According to DFT (r2SCAN), a (010)-oriented orthorhombic LaTa₃O₉ surface (space group #62) (half a layer of LaO₃ termination above 2 O) has a directionally averaged tensile surface stress of 1.4 N/m.

At the DFT (r2SCAN) level, a (001)-oriented R-Nb₂O₅ surface (O termination above Nb) shows a directionally averaged tensile surface stress of 2.1 N/m.

At the DFT (r2SCAN) level, a (100)-oriented orthorhombic GdAl surface (space group #57) (Al termination above Gd) shows a directionally averaged tensile surface stress of 0.6 N/m.

At the DFT (r2SCAN) level, a (100)-oriented tetragonal La₃CuN₃ surface (space group #123) (half a layer of La₂N termination above LaCuN₂) shows a directionally averaged tensile surface stress of 0.7 N/m.

According to r2SCAN+rVV10, a (001)-oriented monoclinic La₆SiP₂Se₃ surface (space group #12) (half a layer of Si termination above La) has a directionally averaged tensile surface stress of 0.6 N/m.

According to DFT (r2SCAN), the (101) surface of PrRu2P2 (space group I4/mmm) (ending in P over Ru) has a directionally averaged tensile surface stress of 2.0 N/m.

According to DFT (r2SCAN), a (101̄0)-oriented hexagonal UPtAl surface (space group #189) (U termination above Pt) has a directionally averaged tensile surface stress of 1.5 N/m.

At the r2SCAN+rVV10 level, the (001) surface of Cs4PbO3 (space group P21) (ending in Cs over 2 Cs) (remark: The ionisation energy lies outside the usual range, so it may be wrong) shows a directionally averaged tensile surface stress of 0.5 N/m.

At the r2SCAN+U+rVV10 level, a (201̄)-oriented monoclinic V₂O₃(OH)₂ surface (space group #12) (half a layer of O termination above H) shows a directionally averaged tensile surface stress of 2.0 N/m.

According to r2SCAN+rVV10, the (011) surface of K2CuNbS4 (space group Fddd) (ending in K over S) has a directionally averaged tensile surface stress of 0.2 N/m.

According to DFT (r2SCAN), a (101̄1)-oriented hexagonal LaZn₅ surface (space group #191) (half a layer of Zn termination above Zn and LaZn₂) has a directionally averaged tensile surface stress of 1.0 N/m.

According to DFT (r2SCAN), a (100)-oriented tetragonal SrIr₂GaSi surface (space group #129) (SrIr₂GaSi termination above SrIr₂GaSi) has a directionally averaged tensile surface stress of 1.9 N/m.

At the DFT (r2SCAN) level, the (001) surface of PrMnSi (space group P4/nmm) (ending in Pr over Si) shows a directionally averaged tensile surface stress of 1.7 N/m.

At the DFT (r2SCAN) level, a (101̄1)-oriented rhombohedral Zr₂GaC surface (space group #166) (half a layer of Ga termination above Zr) shows a directionally averaged tensile surface stress of 1.2 N/m.

According to DFT (r2SCAN), a (001)-oriented monoclinic LaAsO₃ surface (space group #11) (O termination above As) has a directionally averaged tensile surface stress of 0.7 N/m.

According to r2SCAN+rVV10, a (100)-oriented cubic CdZn₃Te₄ surface (space group #215) (half a layer of Zn termination above 2 Te) has a directionally averaged tensile surface stress of -0.1 N/m.